## isolated system of one neutral zirconium atom and one neutral tantalum atom, lowest electronic state found, relative to the separated-atom limit
scalar-relativistic CCSD(T) results
remark: not checked against measurements; lacks spin-orbit coupling, which matters here
interaction energy (1.1 Å apart): 133.8 eV
interaction energy (1.2 Å apart): 82.94 eV
interaction energy (1.3 Å apart): 50.72 eV
interaction energy (1.4 Å apart): 30.03 eV
interaction energy (1.5 Å apart): 16.87 eV
interaction energy (1.6 Å apart): 8.624 eV

## isolated system of one neutral zirconium atom and one neutral technetium atom, lowest electronic state found, relative to the separated-atom limit
scalar-relativistic r2SCAN results
remark: not checked against measurements
interaction energy (0.7 Å apart): 839.8 eV
interaction energy (0.8 Å apart): 508.5 eV
interaction energy (0.9 Å apart): 303.0 eV

## isolated system of one neutral neon atom and one neutral rubidium atom, lowest electronic state found, relative to the separated-atom limit
scalar-relativistic LDA results
remark: not checked against measurements
interaction energy (0.2 Å apart): 7126.9 eV
interaction energy (0.25 Å apart): 4498.6 eV
interaction energy (0.3 Å apart): 2953.2 eV
interaction energy (0.35 Å apart): 2010.4 eV
interaction energy (0.4 Å apart): 1418.1 eV
interaction energy (0.45 Å apart): 1034.5 eV

## isolated system of one neutral rubidium atom and one neutral mercury atom, lowest electronic state found, relative to the separated-atom limit
scalar-relativistic Hartree-Fock results
remark: not checked against measurements
interaction energy (2.4 Å apart): 3.007 eV
interaction energy (2.6 Å apart): 1.836 eV
interaction energy (2.8 Å apart): 1.126 eV
interaction energy (3 Å apart): 0.694 eV
interaction energy (3.25 Å apart): 0.383 eV
interaction energy (3.5 Å apart): 0.217 eV